Calculations on the elementary step cyclo[CH2CH2CH2CHCH]* → cyclo[CH2CH2CHCHCH]* + H* on the Si/Ti-terminated Ti5Si3(0001) surface with harmonic transition-state theory on RPBE//rev-vdW-DF2 (remark: the program warned about an electronic state) yield a 200 °C forward rate constant, log10(k/s⁻¹) of 4.4, a 300 °C forward rate constant, log10(k/s⁻¹) of 5.9, a 400 °C forward rate constant, log10(k/s⁻¹) of 7.0, a log10(k_rev/s⁻¹) at 300 °C, per site at unit coverages of 1.0 and a log10 of the reaction probability per incident gas molecule at 300 °C of -6.1.

With harmonic transition-state theory on optB88-vdW//rev-vdW-DF2, we obtain for the reaction Ir(CH2CHCH2)3* + O* → Ir(CH2CHCH2)2* + CH2CH(CH2)O* on Ir(111) precovered with 5.0 O per nm² (1.61 nm² cell) (remark: the same calculation in rev-vdW-DF2 missed its lab check on clean surfaces' barriers; a lower path may have been missed; only an estimate, as no saddle converged; may be too fast, as any rise to the separated fragments isn't counted) a log10 of the site-normalized forward rate constant in s⁻¹ at unit coverages, 200 °C of 2.4, a log10 of the site-normalized forward rate constant in s⁻¹ at unit coverages, 300 °C of 4.1 and a log10 of the site-normalized forward rate constant in s⁻¹ at unit coverages, 400 °C of 5.3.

Calculations on the reaction Rh(cyclo[CH2CHCHCHCHCH])(MeCp)* → Rh(MeCp)* + cyclo[CH2CHCHCHCHCH]* on Rh(111) with harmonic transition-state theory on r²SCAN+rVV10//rev-vdW-DF2 (remark: the same calculation in rev-vdW-DF2 missed its lab check on barriers; an adsorbate's ring lies on the surface, and has nearly left its metal; the barrier may be too low, as DFT didn't follow the whole path; the barrier may be far too high, as the path may not begin at the reactant's lowest pose; the slab's lower magnetic state isn't used) yield a 200 °C forward rate constant, log10(k/s⁻¹) of 6.1, a 300 °C forward rate constant, log10(k/s⁻¹) of 7.3 and a 400 °C forward rate constant, log10(k/s⁻¹) of 8.2.

With harmonic transition-state theory on rev-vdW-DF2, we obtain for SiHCl3* → SiHCl2* + Cl* (MnP-type RhSi(011), b < a < c, Si-terminated, precovered with 12.6 Si nm⁻²) (surface cell area 1.58 nm²) (remark: this method missed its lab check on clean surfaces' barriers; the search may have missed a lower arrangement of the layer; the saddle is mainly another motion than the bond's breaking) a 200 °C forward rate constant, log10(k/s⁻¹) of 7.9, a 300 °C forward rate constant, log10(k/s⁻¹) of 8.7, a 400 °C forward rate constant, log10(k/s⁻¹) of 9.2 and a log10 of the reaction probability per incident gas molecule at 300 °C of -3.7.

Calculations on the reaction Cu(dmap)2* → Cu(dmap)* + dmap* on Al-terminated θ-CuAl2(001) precovered with 2.7 C2H5 per nm² (1.83 nm² cell, dmap: 1-dimethylamino-2-propoxide) with harmonic transition-state theory on rev-vdW-DF2 (remark: this method missed its lab check on clean surfaces' barriers; the surface itself rearranges; an adsorbed state may be short-lived; the saddle has no imaginary mode on a rigid slab; may be too fast, as any rise to the separated fragments isn't counted) yield a 200 °C forward rate constant, log10(k/s⁻¹) of 12.1, a 300 °C forward rate constant, log10(k/s⁻¹) of 12.1 and a 400 °C forward rate constant, log10(k/s⁻¹) of 12.2.

With harmonic transition-state theory on optB88-vdW//rev-vdW-DF2, we obtain for SiH2Cl2(ads) → SiHCl2(ads) + H(ads) on TaSi2(10-12) (Si termination, I precoverage 6.5 nm⁻²) (surface cell area 1.53 nm²) (remark: the same calculation in rev-vdW-DF2 missed its lab check on clean surfaces' barriers; the surface itself rearranges; an adsorbed state may be short-lived; it may split as it lands; the barrier may be too high, as the path starts above the reactants' lowest state; the layer rearranges into a higher form than its reference, and a lower one may exist; the search may have missed a lower arrangement of the layer) a 200 °C forward rate constant, log10(k/s⁻¹) of -17.5, a 300 °C forward rate constant, log10(k/s⁻¹) of -12.4 and a 400 °C forward rate constant, log10(k/s⁻¹) of -8.8.

With harmonic transition-state theory on r²SCAN+rVV10//rev-vdW-DF2, we obtain for the reaction Al(iPr-amd)(C2H5)2* → Al(iPr-amd)(C2H5)* + C2H5* on Al-terminated NiAl(100) (iPr-amd: N,N'-diisopropylacetamidinate) (remark: the same calculation in rev-vdW-DF2 missed its lab check on barriers; a bond is so stretched that an adsorbate may be little more than its pieces) a 200 °C forward rate constant, log10(k/s⁻¹) of 9.0, a 300 °C forward rate constant, log10(k/s⁻¹) of 9.6 and a 400 °C forward rate constant, log10(k/s⁻¹) of 10.0.

Calculations on the reaction H2* + I* → HI* + H* on Al-terminated Al3Ta(110) precovered with 6.5 I per nm² (surface cell area 1.4 nm²) with harmonic transition-state theory on optB88-vdW//rev-vdW-DF2 (remark: the same calculation in rev-vdW-DF2 missed its lab check on clean surfaces' barriers; the layer rearranges into a higher form than its reference, and a lower one may exist; an adsorbed state may be short-lived; the layer has a lower arrangement that the search missed; only an estimate, as no saddle converged) yield a log10 of the site-normalized forward rate constant in s⁻¹ at unit coverages, 200 °C of -1.4, a log10 of the site-normalized forward rate constant in s⁻¹ at unit coverages, 300 °C of 0.6 and a log10 of the site-normalized forward rate constant in s⁻¹ at unit coverages, 400 °C of 1.9.

Calculations on the reaction Rh(CH2CHCH2)(CO)2* → Rh(CH2CHCH2)(CO)* + CO* on Al/Rh-terminated RhAl(110) precovered with 4.0 C2H5 per nm² (1.01 nm² cell) with harmonic transition-state theory on rev-vdW-DF2 (remark: this method missed its lab check on clean surfaces' barriers; the layer rearranges into a higher form than its reference, and a lower one may exist; may be too fast, as any rise to the separated fragments isn't counted) yield a 200 °C forward rate constant, log10(k/s⁻¹) of 11.6, a 300 °C forward rate constant, log10(k/s⁻¹) of 11.8 and a 400 °C forward rate constant, log10(k/s⁻¹) of 12.0.

Calculations on the Langmuir–Hinshelwood reaction between N2H4* and I* giving NH2NH* and HI* on Mo/N-terminated beta-Mo2N(001) with harmonic transition-state theory on optB88-vdW//rev-vdW-DF2 (remark: the same calculation in rev-vdW-DF2 missed its lab check on barriers) yield a log10 of the site-normalized forward rate constant in s⁻¹ at unit coverages, 200 °C of -6.2, a log10 of the site-normalized forward rate constant in s⁻¹ at unit coverages, 300 °C of -2.8, a log10 of the site-normalized forward rate constant in s⁻¹ at unit coverages, 400 °C of -0.4 and a log10(k_rev/s⁻¹) at 300 °C, per site at unit coverages of 10.0.

With harmonic transition-state theory on r²SCAN+rVV10//rev-vdW-DF2, we obtain for SiH3CH3(ads) → SiH2CH3(ads) + H(ads) on Mo3Si(110) (Si termination, I precoverage 5.9 nm⁻²) (surface cell area 1.35 nm²) (remark: the same calculation in rev-vdW-DF2 missed its lab check on clean surfaces' barriers; the layer rearranges into a higher form than its reference, and a lower one may exist; getting through the layer probably has a higher barrier) a 200 °C forward rate constant, log10(k/s⁻¹) of 7.3, a 300 °C forward rate constant, log10(k/s⁻¹) of 7.8, a 400 °C forward rate constant, log10(k/s⁻¹) of 8.2, a log10(k_rev/s⁻¹) at 300 °C, per site at unit coverages of 11.3 and a log10 of the probability of reaction per impinging gas molecule at 300 °C, provided the layer does not block it of -5.1.

Calculations on the step SiH2OCH(CH3)2* → CH3CH(CH3)O* + SiH2* on the (131) surface of C54-TiSi2 (a < b < c) with Si/Ti termination with harmonic transition-state theory on rev-vdW-DF2 (remark: this method missed its lab check on barriers) yield a 200 °C forward rate constant, log10(k/s⁻¹) of 10.8, a 300 °C forward rate constant, log10(k/s⁻¹) of 11.2, a 400 °C forward rate constant, log10(k/s⁻¹) of 11.5 and a log10(k_rev/s⁻¹) at 300 °C, per site at unit coverages of 7.6.

Calculations on SiHF3* ⟶ SiF3* + H* on the Si-terminated ZrSi2(021) surface (c < a < b) with harmonic transition-state theory on r²SCAN+rVV10//rev-vdW-DF2 (remark: the same calculation in rev-vdW-DF2 missed its lab check on barriers) yield a 200 °C forward rate constant, log10(k/s⁻¹) of 10.2, a 300 °C forward rate constant, log10(k/s⁻¹) of 10.5, a 400 °C forward rate constant, log10(k/s⁻¹) of 10.7, a log10(k_rev/s⁻¹) at 300 °C, per site at unit coverages of -0.3 and a log10 of the reaction probability per incident gas molecule at 300 °C of -2.7.

With harmonic transition-state theory on r²SCAN+rVV10//rev-vdW-DF2, we obtain for the reaction cyclo[C(CH3)(SiCl2)CHCHCHCH]* → (MeCp)* + SiCl2* on Si-terminated HfSi(210) (axes b < c < a) (remark: the same calculation in rev-vdW-DF2 missed its lab check on barriers) a 200 °C forward rate constant, log10(k/s⁻¹) of 8.2, a 300 °C forward rate constant, log10(k/s⁻¹) of 9.3, a 400 °C forward rate constant, log10(k/s⁻¹) of 10.1 and a log10(k_rev/s⁻¹) at 300 °C, per site at unit coverages of 3.9.

With harmonic transition-state theory on rev-vdW-DF2, we obtain for the reaction Mo(CH2CHCH2)Cp(CO)2* + H* → MoCp(CO)2* + CH3CHCH2* on Mo(110) precovered with 4.6 H per nm² (surface cell area 1.75 nm²) (remark: this method missed its lab check on clean surfaces' barriers; a bond is so stretched that an adsorbate may be little more than its pieces; an adsorbed state may be short-lived; a lower path, on which other bonds change too, may exist; the barrier may be too low, as DFT didn't follow the whole path; DFT didn't follow the whole path; may be too fast, as any rise to the separated fragments isn't counted) a log10 of the site-normalized forward rate constant in s⁻¹ at unit coverages, 200 °C of 1.6, a log10 of the site-normalized forward rate constant in s⁻¹ at unit coverages, 300 °C of 3.6 and a log10 of the site-normalized forward rate constant in s⁻¹ at unit coverages, 400 °C of 5.0.

Calculations on the reaction MoI* + H* → Mo* + HI* on Mo/Si-terminated tetragonal MoSi2(110) with harmonic transition-state theory on rev-vdW-DF2 (remark: this method missed its lab check on barriers; no saddle, and the path may rise further) yield a log10 of the site-normalized forward rate constant in s⁻¹ at unit coverages, 200 °C of -6.1, a log10 of the site-normalized forward rate constant in s⁻¹ at unit coverages, 300 °C of -2.8, a log10 of the site-normalized forward rate constant in s⁻¹ at unit coverages, 400 °C of -0.5 and a log10(k_rev/s⁻¹) at 300 °C, per site at unit coverages of 12.6.

With harmonic transition-state theory on rev-vdW-DF2, we obtain for the reaction Ni(CH3CH(CH3)NCHCHNC(CH3)CH3)(iPr-dad)* → Ni(iPr-dad)* + CH3CH(CH3)NCHCHNC(CH3)CH3* on Ni(111) (iPr-dad: 1,4-diisopropyl-1,4-diazabutadiene) (remark: this method missed its lab check on barriers; close to its periodic image, so may depend on the cell's size; the saddle has no imaginary mode on a rigid slab) a 200 °C forward rate constant, log10(k/s⁻¹) of 0.6, a 300 °C forward rate constant, log10(k/s⁻¹) of 2.8 and a 400 °C forward rate constant, log10(k/s⁻¹) of 4.3.

Calculations on bond cleavage in Ta(CH3)Cl2* yielding Ta(CH3)Cl* + Cl* on ε-TaN(10-11) terminated by N atoms with harmonic transition-state theory on RPBE//rev-vdW-DF2 yield a 200 °C forward rate constant, log10(k/s⁻¹) of 8.8, a 300 °C forward rate constant, log10(k/s⁻¹) of 9.4, a 400 °C forward rate constant, log10(k/s⁻¹) of 9.8 and a log10(k_rev/s⁻¹) at 300 °C, per site at unit coverages of 4.8.

With harmonic transition-state theory on rev-vdW-DF2, we obtain for dissociation of adsorbed Ni(CH2CHCH2)2 into adsorbed Ni(CH2CHCH2)(CH2CCH2) and adsorbed H on Ni-terminated δ-Ni2Si(100), axes ordered b < a < c, at a N(CH3)2 precoverage of 2.9 nm⁻² (surface cell area 1.05 nm²) (remark: this method missed its lab check on clean surfaces' barriers; the layer rearranges into a higher form than its reference, and a lower one may exist; an adsorbed state may be short-lived; may be too fast, as any rise to the separated fragments isn't counted) a 200 °C forward rate constant, log10(k/s⁻¹) of 5.1, a 300 °C forward rate constant, log10(k/s⁻¹) of 6.6 and a 400 °C forward rate constant, log10(k/s⁻¹) of 7.6.

Calculations on the reaction SiH3Cl* → SiH3* + Cl* on Co/Si-terminated CoSi(100) precovered with 2.6 acac per nm² (1.56 nm² cell, acac: acetylacetonate) with harmonic transition-state theory on r²SCAN+rVV10//rev-vdW-DF2 (remark: the same calculation in rev-vdW-DF2 missed its lab check on clean surfaces' barriers; the barrier may be too high, as the path starts above the reactants' lowest state; the slab's lower magnetic state isn't used) yield a 200 °C forward rate constant, log10(k/s⁻¹) of 5.2, a 300 °C forward rate constant, log10(k/s⁻¹) of 6.5, a 400 °C forward rate constant, log10(k/s⁻¹) of 7.4, a log10(k_rev/s⁻¹) at 300 °C, per site at unit coverages of 6.2 and a log10 of the probability of reaction per impinging gas molecule at 300 °C, provided the layer does not block it of -4.3.

With harmonic transition-state theory on RPBE//rev-vdW-DF2, we obtain for the reaction Ni(iPr-dad)2* → Ni(CH3CH(CH3)NCHCHNC(CH3)CH3)(iPr-dad)* + H* on Ni/Si-terminated NiSi(111) precovered with 1.3 N(CH3)2 per nm² (1.54 nm² cell, iPr-dad: 1,4-diisopropyl-1,4-diazabutadiene) (remark: may be too fast, as any rise to the separated fragments isn't counted; the reactant is unbound in this method, so this means little) a 200 °C forward rate constant, log10(k/s⁻¹) of 4.0, a 300 °C forward rate constant, log10(k/s⁻¹) of 5.5 and a 400 °C forward rate constant, log10(k/s⁻¹) of 6.7.

With harmonic transition-state theory on r²SCAN+rVV10//rev-vdW-DF2, we obtain for the Al(CH3)2Cl2* → Al(CH3)2Cl* + Cl* step on Al-terminated D0₂₃-ZrAl3(110) (remark: the same calculation in rev-vdW-DF2 missed its lab check on barriers) a 200 °C forward rate constant, log10(k/s⁻¹) of 6.8, a 300 °C forward rate constant, log10(k/s⁻¹) of 7.8, a 400 °C forward rate constant, log10(k/s⁻¹) of 8.5 and a log10(k_rev/s⁻¹) at 300 °C, per site at unit coverages of 4.2.

With harmonic transition-state theory on rev-vdW-DF2, we obtain for the reaction Si2Cl6* → 2 SiCl3* on Si-terminated PtSi(011) (axes b < a < c) precovered with 17.7 Pt per nm² (surface cell area 1.58 nm²) (remark: this method missed its lab check on clean surfaces' barriers; a lower path, on which other bonds change too, may exist; only an estimate, as no saddle converged; may be too fast, as any rise to the separated fragments isn't counted) a 200 °C forward rate constant, log10(k/s⁻¹) of 7.4, a 300 °C forward rate constant, log10(k/s⁻¹) of 8.4, a 400 °C forward rate constant, log10(k/s⁻¹) of 9.1 and a log10 of the reaction probability per incident gas molecule at 300 °C of -2.3.

With harmonic transition-state theory on optB88-vdW//rev-vdW-DF2, we obtain for the reaction SiH2I2* → SiH2I* + I* on Ru/Si-terminated CsCl-type RuSi(110) precovered with 5.1 I per nm² (0.97 nm² cell) (remark: the same calculation in rev-vdW-DF2 missed its lab check on clean surfaces' barriers; the barrier may be too low, as DFT didn't follow the whole path) a 200 °C forward rate constant, log10(k/s⁻¹) of 4.3, a 300 °C forward rate constant, log10(k/s⁻¹) of 5.7, a 400 °C forward rate constant, log10(k/s⁻¹) of 6.6, a log10(k_rev/s⁻¹) at 300 °C, per site at unit coverages of 3.2 and a log10 of the probability of reaction per impinging gas molecule at 300 °C, provided the layer does not block it of -6.8.